Calculated properties

Within PBEsol, LaY in R-3m is found to have a volume of 32.6 Å3/atom.
K2(NO3)I in R3m was studied in the Bethe-Salpeter equation for an X-ray absorption spectrum (on r²SCAN's bands), where its Bethe–Salpeter O 1s photoabsorption cross section at the lowest-energy peak equals 2.444 Mb.